compound; case; method; result
gaseous V(NMe2); name: (dimethylamido)vanadium; ωB97X-D3(BJ); "Hirshfeld charge q(V) 0.19 e; Hirshfeld partial charge of the N(CH3)2 ligand -0.19 e; integrated spin density on the V atom (Hirshfeld partitioning) 3.95; integrated spin density on the dimethylamido moiety (Hirshfeld partitioning) 0.05"
gaseous VCl3(SMe)⁺; singlet, cation of: trichloro(methanethiolato)vanadium; ωB97X-D3(BJ); "Hirshfeld charge q(V) 0.40 e; lowest Cl Hirshfeld atomic charge 0.07 e; highest q_Hirshfeld among the Cl atoms 0.11 e; Hirshfeld charge on the methanethiolato ligand 0.36 e"